Calculated properties

C (Fd-3m), substitutional Ni dopant (NiC), charge -2, spin 1, about C3v symmetry, nucleus: C with 3 C at 1.48 to 1.50 Å and 1 Ni at 1.78 Å, 1.78 Å from the atom with the most spin, mean of 3 alike by r2SCAN on HSE06 geometries (remark: in a test radical the isotropic part was over 25% off the all-electron value) => isotropic ¹³C hyperfine coupling a 17.7 MHz, axial ¹³C hyperfine coupling b (A∥ = a + 2b) 11.9 MHz
a-InGaZnO (In:Ga:Zn = 1:3:6), H atom (of a hydroxyl; nearest O at 0.980 and 1.78 Å; its O has Zn at 2.01 Å (which has 4 O), In at 2.24 Å (4 O)) at interstitial H (charge -1; as a hydroxyl; nearest metals Zn at 2.5 Å, Zn at 2.6 Å, In at 2.7 Å, In at 2.8 Å and In at 3.1 Å) by LAK on r2SCAN geometries (remark: such values missed their lab check, which had only other elements; a learned potential made the glass; metals trap two of the electrons, and in HSE06 such forms are almost never as stable as charge +1) => quadrupole coupling C_Q of ²H 0.241 MHz, field-gradient asymmetry η 0.04
GeSe with an amorphous structure, one Ar atom by rev-vdW-DF2 on r2SCAN+rVV10 geometries (remark: not checked against measurements; a learned potential made the glass) => solution energy at the lowest site (from the free gas, negative if bound, median over 5 cells) 0.21 eV
amorphous InGaO_x (In/Ga = 1/1), Ga atom (bonded to 4 O; 3.81 Å from the defect) at an O vacancy (charge +2; the missing O was bonded to 3 Ga; nearest metals Ga at 2.0 Å, Ga at 2.2 Å, Ga at 2.3 Å, Ga at 3.2 Å and In at 3.5 Å) by DFT (r2SCAN) (remark: not checked against measurements; a learned potential made the glass; without the cell's charged background, about 0.2 eV higher per unit of positive charge; with the core hole its sign may differ) => initial-state Ga 1s binding-energy shift (relative to its element's mean in the defect-free film) 0.33 eV, initial-state Ga 1s binding-energy shift (relative to the same atom without the defect) 0.01 eV
reconstructed bare m-HfO2 (001), with O swapped for 2 Br at 0.9 nm⁻², recoil ejection of HfBr from the surface, kick along the outward normal to the group HfBr as a whole with ligands that it shared with its neighbours, which has 4 Hf-O and 1 Hf-Br bonds to the surface and whose Hf lies 1.93 Å below the highest atom, 1.06 nm² cell at 0 K, one trajectory after a recoil of 22.05 eV, the departing fragment being the kicked atoms with any ligands that hung on them, less any that have broken away by r2SCAN molecular dynamics => force pulling the departing fragment back (at 14.1 fs) 5.37 eV/Å, force pulling the departing fragment back (at 27.67 fs) 5.69 eV/Å, force pulling the departing fragment back (at 41.62 fs) 5.91 eV/Å, force pulling the departing fragment back (at 58.37 fs) 5.69 eV/Å, force pulling the departing fragment back (at 74.09 fs) 4.88 eV/Å, force pulling the departing fragment back (at 94.82 fs) 2.91 eV/Å
surface reaction SiClF3_ads → SiClF2_ads + F_ads on Ti5Si3(0001), Si/Ti termination by harmonic transition-state theory on rev-vdW-DF2 (remark: this method missed its lab check on barriers; the program warned about an electronic state; the barrier may be too low, as DFT didn't follow the whole path) => log10 of the forward rate constant in s⁻¹ (200 °C) 11.8, log10 of the forward rate constant in s⁻¹ (300 °C) 12.0, log10 of the forward rate constant in s⁻¹ (400 °C) 12.1, log10 of the backward rate constant in s⁻¹ (300 °C, per site at unit coverages) -1.1, log10 of the reaction probability per collision from the gas (300 °C) 0.0
Q³ α-cristobalite SiO2(101) surface (4.9 SiOH nm⁻²), band of the antisymmetric C-H stretch of CH3 bonded to Si (6 modes per cell) at the reacting site before the step O-SiMe3* + AlMe2(OiPr) → O-AlMe(OiPr)* + SiMe4 (earlier: SiMe3(NMe2) binds at O-H and loses NMe2 as HNMe2), cell area 1.6 nm² by rev-vdW-DF2 => mean length of the stretching bonds 1.103 Å
anatase TiO2 (I41/amd), complex formed by a Mg atom occupying a Ti lattice site and a N atom occupying an O lattice site (MgTi–NO), charge 0, spin 1/2, about Cs symmetry, nucleus: Ti with 6 O at 1.90 to 1.97 Å, 4.5 Å from the atom with the most spin, mean of 2 alike by DD-PBE0 on HSE06 geometries => isotropic ⁴⁷Ti hyperfine coupling a -0.55 MHz, axial ⁴⁷Ti hyperfine coupling b (A∥ = a + 2b) -0.10 MHz, quadrupole coupling eQVzz/h of ⁴⁷Ti 11.8 MHz, net spin on the atom (in its Voronoi cell) 0.000 electrons
bare θ-TaN(0001), ending in Ta, ordered monolayer of the phosphonic acid C6H7O3P (R-PO(OH)2 → RPO3H* + ½ H2, R = phenyl), surface density 3.84 molecules per nm², 2 in each cell by rev-vdW-DF2 (remark: not checked against measurements; the uncoated surface has a lower, rebuilt form; not every molecule is bonded to the surface; a ring has leant over, and binds through its carbons; a proton has passed between the heads, so the equation gives their average form) => reaction energy per molecule (from the uncoated surface and the gas, negative if favourable) -3.74 eV, reaction energy per area (from the uncoated surface and the gas, negative if favourable) -14.4 eV/nm²
3C-GaP, complex formed by an O atom occupying a P lattice site and interstitial H (O_P–H_i), charge +2, Cs symmetry, local vibrational mode: the 2nd highest of 4, a bend or wag of H across its bond to O by PBEsol at r2SCAN's lattice => harmonic wavenumber (64-site cell, one k-point) 985 cm-1
clean β-Si3N4(0001) surface, surface Si atom (bonded to 3 N, and to Cl of the adsorbate; 0.3 Å below the adsorbate-free surface's top heavy atom; Si-N 1.61 to 1.75 Å, Si-adsorbate Cl 2.24 Å; one of 2 alike) beside intact adsorbed TaCl5, adsorption density 0.67 nm⁻² by r2SCAN ΔSCF on r2SCAN+rVV10 geometries (remark: its lab check passed, but had no case like this; the surface is metastable, as it has a lower form; partly dissociated, with a bond stretched by over 18%) => core-level Si 2p3/2 binding energy (from the vacuum level of the adsorbate-free surface, calibrated to one measured line) 106.99 eV, core-level Si 2p3/2 binding-energy shift (relative to the substrate's own line) 0.19 eV, initial-state part of the Si 2p3/2 shift (relative to the substrate's own line) 0.25 eV, final-state (screening) part of the Si 2p3/2 shift (relative to the substrate's own line) -0.06 eV
3C-SiC, complex formed by a B atom occupying a C lattice site and a B atom occupying a C lattice site (BC–BC), 3C polytype, charge +1, spin 1/2, about Cs symmetry, nucleus: Si with 2 C at 1.83 to 1.84 Å and 2 B at 1.98 Å, 1.98 Å from the atom with the most spin by hybrid DFT (HSE06) (remark: probably depends on the cell's size; the isotropic part lacks core polarization) => isotropic ²⁹Si hyperfine coupling a 13.2 MHz, axial ²⁹Si hyperfine coupling b (A∥ = a + 2b) 3.86 MHz
aqueous cleavage of the Ga-O bond of Ga(OH)2(H2O)-OIn(OH)2(H2O) (a cluster model of an oxide of In, Ga, Zn or Sn, such as IGZO or ITO) by HF with H3O⁺, 3 additional explicit water molecules, 1 M preassociated etchant, incoming ligand binds to the metal first by ωB97M-V/C-PCM//B3LYP-D4 (remark: this method missed its lab check; the change with temperature is unreliable; the metal has fewer neighbors than in many solids, so may react far more easily than its film; the metal may hold too few waters; ωB97M-V's barriers on metals are below measured ones; forms with a further bridge, which can be much lower, were left out) => log10 of the Eyring rate per bond in s⁻¹ (80 °C, 1 mol/L of preassociated etchant) 7.3
perovskite BaTiO3:Cd (1 Cd_Ba per 8 f.u.), stress-free, space group Amm2, pseudocubic axes a ≤ b ≤ c, single domain at 0 K and fixed strain by DFT (LDA) (remark: the same calculation in r2SCAN+rVV10 missed its lab check; a very soft mode makes the permittivity uncertain along one axis; functionals disagree over twofold along one direction; functionals give different space groups; the cell is polar, so this may be a frozen ferroelectric's response; one mode may be slightly unstable) => lowest principal static permittivity 36.2, middle principal static permittivity 93.8, highest principal static permittivity 520
TiSi (Pnma), vacancy-assisted Y migration, substituting for Ti, with an Ti vacancy partner, cell setting b < c < a by DFT (r2SCAN) (remark: not checked against measurements) => solute-vacancy binding energy (positive if they attract) 0.15 eV
HfSiO4 (I41/amd), B on Si's site next to Y on Hf's site, charge -1, spin 1/2, about Cs symmetry, nucleus: Hf with 8 O at 2.10 to 2.26 Å, 4.19 Å from the atom with the most spin by DD-PBE0 on HSE06 geometries => net spin on the atom (in its Voronoi cell) 0.009 electrons
an O vacancy holding one H in amorphous In-Si oxide (In:Si = 14:1), mean over sites by HSE06 (relaxed in HSE06) + transition-state theory with r2SCAN prefactors (remark: a learned potential made the glass; not checked against measurements; in r2SCAN it would probably ionise first at some sites) => log10 of the lowest-barrier hop's rate per second (charge +1, from H on metal to a hydroxyl, at 100 °C) -0.1, log10 of the lowest-barrier hop's rate per second (charge +1, from H on metal to a hydroxyl, at 250 °C) 3.7, log10 of the lowest-barrier hop's rate per second (charge +1, from H on metal to a hydroxyl, at 400 °C) 5.8
CdTe (F-43m) with I replacing 6.25% of the Te atoms (9.0×10²⁰ cm⁻³), periodically repeated neutral impurity, at the pure host's r2SCAN+rVV10 lattice constants, SOC not included by TASK on r2SCAN geometries (remark: not checked against measurements) => Fermi level above the conduction band edge (undoped host with as many electrons in rigid bands) 1.025 eV, density of states at the Fermi level (undoped host with as many electrons in rigid bands) 5.3e+21 per eV per cm³
HfO2/SiO2 on Si0.75Ge0.25(001) pseudomorphically strained to Si, added S atom (bonded to 1 Si at 2.06 Å and 1 Ge at 2.31 Å with an angle of 96°; 0.1 Å into the Si0.75Ge0.25 from the Si0.75Ge0.25/SiO2 interface at the channel's upper face) at a Si dangling bond (backed by one Ge, one O and one Si) with added S (charge +1; at the Si0.75Ge0.25/SiO2 interface at the channel's upper face) in a stack by PBEsol ΔSCF on HSE06 geometries (remark: atoms' shifts narrowly missed their lab check; one small model of the interface; the alloy is an ordered stand-in; the defect has rebonded away from its first site) => core-level S 2p3/2 binding energy (from the valence band maximum of Si0.75Ge0.25, calibrated to one measured line) 162.14 eV
amorphous InZnO_x (In/Zn = 5/1), O atom (bonded to 4 In; 2.43 Å from the defect) at an O vacancy (charge +2; the missing O was bonded to 4 In; nearest metals In at 2.0 Å, In at 2.5 Å, In at 2.9 Å, In at 3.0 Å and Zn at 3.2 Å) by LAK on r2SCAN geometries (remark: such values missed their lab check; a learned potential made the glass; includes a lasting rearrangement of the glass) => quadrupole coupling C_Q of ¹⁷O -2.94 MHz
wurtzite GaN, complex formed by a Mn atom occupying a Ga lattice site and interstitial H (Mn_Ga–H_i), charge +1, spin 2, about Cs symmetry, nucleus: H with 1 N at 1.01 Å and 1 Mn at 1.94 Å, part of the defect, 1.94 Å from the atom with the most spin by DD-PBE0 on HSE06 geometries => isotropic ¹H hyperfine coupling a -5.61 MHz, axial ¹H hyperfine coupling b (A∥ = a + 2b) 13.1 MHz, net spin on the atom (in its Voronoi cell) 0.086 electrons
a single Ta adatom on Cu(111) under 1.5% of biaxial compression by transition-state theory on r2SCAN+rVV10 (remark: not checked against measurements; only a scale, as the barrier is under 3 kT) => rate per path of hopping in the easiest direction (25 °C) 4.8e+11 s⁻¹, rate per path of hopping in the easiest direction (100 °C) 6.2e+11 s⁻¹, rate per path of hopping in the easiest direction (250 °C) 8.1e+11 s⁻¹, rate per path of hopping in the easiest direction (400 °C) 9.4e+11 s⁻¹
N substituting for O near the a-HfO2/a-InGa3Zn2O8 interface, 0.6 Å into the a-InGa3Zn2O8 from interface 1 by hybrid DFT (HSE06) (remark: one site in one model; one charge is only metastable; the glass itself may hold the carrier; includes a wider rearrangement of the stack; this method missed its lab check) => transition level above valence band of amorphous InGa3Zn2O8 (+1/0) 3.09 eV
monoclinic ZrO2 (P21/c), complex formed by a Mg atom occupying a Zr lattice site and a Ta atom occupying a Zr lattice site (MgZr–TaZr), charge 0, spin 1/2, about C1 symmetry, nucleus: O with 3 Zr at 2.03 to 2.18 Å, 2.92 Å from the atom with the most spin by hybrid DFT (HSE06) (remark: this charge is never the stable one) => isotropic ¹⁷O hyperfine coupling a -3.91 MHz, axial ¹⁷O hyperfine coupling b (A∥ = a + 2b) -4.35 MHz, quadrupole coupling eQVzz/h of ¹⁷O -0.89 MHz, field-gradient asymmetry η 0.54, net spin on the atom (in its Voronoi cell) 0.024 electrons, net s spin on the atom (in its PAW sphere) 0.001 electrons